Calculations on (ethylcyclopentadienyl)(pyrrolyl)ruthenium adsorbed on a full inhibitor layer of (dimethylamino)trimethylsilane (bound by SiMe3(NMe2) → SiC5H14N* + ½ H2; 1.9 per nm²) on bare Ru(0001) surface (1.57 nm² cell, gas at 10 Pa) with transition-state theory on r2SCAN+rVV10 (remark: not checked against measurements; with estimated vibrations) yield a log10(equilibrium coverage) of the molecularly adsorbed species at 250 °C, as a fraction of sites and with reactions neglected of -8.0.